Task: estimate the LAK with a full core hole on r2SCAN geometries result for the O atom (of those within 4 Å) whose 1s level changes most at an O vacancy (charge 0) in underdense amorphous InGaZnO4 of density 5.24 g/cm³ (remark: such values missed their lab check; a learned potential made the glass; some sites aren't minima in HSE06; some sites include a lasting rearrangement of the glass).
Answer: shift in the centre of gravity of the O K-edge absorption with respect to the same atom in the absence of the defect, mean across 33 sites 0.05 eV, O K-edge XANES centroid shift vs. the same atom without the defect (min of 33 sites) -0.27 eV, shift in the centre of gravity of the O K-edge absorption with respect to the same atom in the absence of the defect, maximum across 33 sites 0.52 eV, site-to-site variation in the centroid shift of the oxygen K-edge absorption spectrum (1σ, 33 sites) 0.20 eV, ⟨ΔE_centroid⟩ (O K-edge XAS, same atom with defect minus without, mean over the 4 sites bonded to 1 Ga and 2 Zn) 0.08 eV and ⟨ΔE_centroid⟩ (O K-edge XAS, same atom with defect minus without, mean over the 3 sites bonded to 1 Ga and 3 Zn) 0.03 eV